| Compound | Space group | System | Theory | Remark | Result |
|---|---|---|---|---|---|
| Ta2Ag | P-1 | - | r²SCAN | - | density of states within about 0.4 eV of the Fermi energy 0.769 states/eV per atom |
| PtAuAgZn | P4mm | - | OFR2 | - | density of states within about 0.2 eV of the Fermi energy 0.267 states/eV per atom; average Fermi velocity 10.15 10⁵ m/s |
| ZrFe3B2 | P6/mmm | gallium atom occupying a boron lattice site, 1 in 12 | r²SCAN | doubtful: it includes the strain energy of another functional's geometry | substitution energy 1.30 eV |
| perovskite YGaO3 | - | aluminum atom occupying a gallium lattice site, 1 in 8 | HSE | - | calculated widest gap in the density of states around E_F 6.042 eV; calculated gap between the highest occupied and lowest unoccupied levels 6.042 eV |